Simulation summary

Calculations on the gas-phase dissociation InMeBr⁺ → InMe + Br⁺ with ωB97M-V//ωB97X-D3(BJ) (remark: not checked against measurements) yield a ΔE of dissociation at 0 K of 7.09 eV.
With r²SCAN, we obtain for an O atom (bonded to 4 In; to 3 In without the defect; 3.94 Å from the defect) at an O vacancy (charge 0; the missing O was bonded to 3 In and 1 Zn; nearest metals In at 1.7 Å, In at 1.9 Å, Zn at 2.2 Å, In at 2.7 Å and In at 3.5 Å) in amorphous 5:1:3 indium-gallium-zinc oxide (remark: such values missed their lab check; a learned potential made the glass) a ¹⁷O quadrupolar coupling constant C_Q of 3.19 MHz and an EFG asymmetry parameter η of 0.34.
Calculations on the gas-phase reaction GeH3(NiPr2) → GeH3(NHiPr) + propene with transition-state theory on PBE0-D3(BJ) (remark: not checked against measurements) yield a log10 k∞ (s⁻¹) at 200 °C of -15.7, a log10 k∞ (s⁻¹) at 300 °C of -10.7 and a log10 k∞ (s⁻¹) at 400 °C of -7.1.
With PBEsol at r2SCAN's lattice, we obtain for C on O's site next to Zr on Hf's site in monoclinic HfO2 (space group P21/c) (charge +4, at a 3-fold site of O, C1 symmetry, local vibrational mode: the 2nd highest of 3, mainly a stretch of O-C) (remark: its lab check passed, but had no case like this) a mode frequency (harmonic) of 1181 1/cm.
Calculations on Ti on Si's site in β-Si3N4 (space group P63/m) (charge -2, spin 1, about Cs symmetry, nucleus: N with 3 Si at 1.72 to 1.76 Å, 3.25 Å from the atom with the most spin) with HSE06 yield a spin-up minus spin-down p occupation in the atom's PAW sphere of 0.005 electrons.
Calculations on a C atom (bonded to H and 2 C; one of 4 alike) of intact adsorbed MgCp2 on adsorbate-free Cu(111) (θ = 1.14 nm⁻²) with RPBE ΔSCF on r2SCAN+rVV10 geometries (remark: not checked against measurements; partly dissociated, with a bond stretched by over 18%; at best metastable, as a reacted form is lower) yield a core-level C 1s binding-energy shift (relative to C bonded to H, 2 C and Mg in gaseous MgCp2, after adding the adsorbate-free surface's work function) of -1.49 eV.
With LAK on r2SCAN geometries, we obtain for a Zn atom (bonded to 4 O; 2.62 Å from the defect) at interstitial H (charge +1; as a hydroxyl; nearest metals Zn at 2.5 Å, Zn at 2.5 Å, Zn at 2.6 Å, Zn at 2.6 Å and Zn at 2.6 Å) in amorphous In-Zn oxide (In:Zn = 1:3) (remark: such values missed their lab check; a learned potential made the glass; includes a lasting rearrangement of the glass) a ⁶⁷Zn quadrupole coupling constant (C_Q) of 15.4 MHz.
Calculations on gaseous SiH3(NSi2H6)⁻ (doublet, anion of: trisilylamine (TSA)) with ωB97X-D3(BJ) (remark: the ion is at best metastable) yield a Hirshfeld spin population on the disilylamido ligand of 0.15.
Calculations on a substitutional Fe impurity at the Ti site (FeTi) in titanium trialuminide (space group I4/mmm, No. 139) with r²SCAN yield a net Bader charge of iron of -0.75 e, a local magnetic moment on Fe of 2.31 μB, a trace of the relaxation volume tensor of -6.2 Å³ and a shortest Fe-Al interatomic distance of 2.63 Å.
With LAK on r2SCAN geometries, we obtain for an O atom (bonded to 2 In and 1 Ga; 2.32 Å from the defect) at an O vacancy (charge +2; the missing O was bonded to 1 In, 2 Ga and 1 Zn; nearest metals Zn at 2.0 Å, In at 2.1 Å, Ga at 2.2 Å, Ga at 2.3 Å and In at 3.7 Å) in amorphous 3:1:2 indium-gallium-zinc oxide (remark: such values missed their lab check; a learned potential made the glass; includes a lasting rearrangement of the glass) a ¹⁷O quadrupolar coupling constant C_Q of -3.97 MHz.
With ωB97M-V/SMD//B3LYP-D4 with no outer waters, we obtain for the aqueous equilibrium [Pt(H2O)4]²⁺ + C6H5N3 ⇌ [Pt(C6H5N3)(H2O)3]²⁺ + H2O (ligand, in any protonation state: benzotriazole) (remark: this method missed its lab check; the method's mean absolute error on like measurements is 8.1 log units) a base-10 logarithm of the binding constant K at 25 °C of 10.8 and a standard Gibbs free energy of reaction at 25 °C of -61.7 kJ/mol.
Calculations on an O vacancy near the interface of SiO2 on Si(001) (5.9 Å into the amorphous SiO2 from interface 1, total charge 0, reaction: Si-Si + HF → Si-F + H-Si) with r2SCAN+rVV10 (remark: one path at one site in one model; not checked against measurements) yield a forward activation energy of 0.65 eV, a reverse barrier of 2.59 eV and an energy of reaction (final minus initial state) of -1.93 eV.
Calculations on a Zn atom (bonded to 4 O at 1.92 to 2.15 Å) in amorphous In-Ga-Zn oxide (In:Ga:Zn = 4:1:1) (defect-free, quenched sample 2) with LAK on r2SCAN geometries (remark: such values missed their lab check; a learned potential made the glass; the sign means little, as η is near 1) yield a ⁶⁷Zn quadrupole coupling constant (C_Q) of -16.0 MHz.
With DD-RSH-CAM, we obtain for a substitutional Re impurity at the B site (ReB) in h-boron nitride (space group P6_3/mmc, No. 194) an E_ZPL (electron capture, initial charge +1) of 3.71 eV, a Franck-Condon shift d_FC for capture of an electron by a center of charge +1 of 0.48 eV, an average phonon energy ⟨ħω⟩ for electron trapping at a defect of charge +1 of 119 meV, a classical barrier for electron capture by multiphonon emission at a center of charge +1 of 5.39 eV, a luminescence band maximum for radiative capture of an electron by the defect with charge +1 of 3.23 eV and a full width at half maximum of the emission band at 300 K for electron capture at charge +1 of 0.57 eV.
Calculations on *BN(C(CH3)(NCH3))(CH3) dissociation to *Me-amd + *B on Ru(0001) (Me-amd: N,N'-dimethylacetamidinate) with harmonic transition-state theory on rev-vdW-DF2 (remark: this method missed its lab check on barriers) yield a 200 °C forward rate constant, log10(k/s⁻¹) of 1.0, a 300 °C forward rate constant, log10(k/s⁻¹) of 3.0, a 400 °C forward rate constant, log10(k/s⁻¹) of 4.4 and a base-10 logarithm of the per-site reverse rate constant in s⁻¹ at 300 °C and unit coverages of 8.0.
With scalar-relativistic MP2, we obtain for an isolated pair of neutral Y and Hg atoms (lowest electronic state found, head-on collision, by centre-of-mass energy) (remark: not checked against measurements) a r_min(E = 10 eV) of 1.841 Å, a r_min(E = 30 eV) of 1.538 Å and a r_min(E = 100 eV) of 1.229 Å.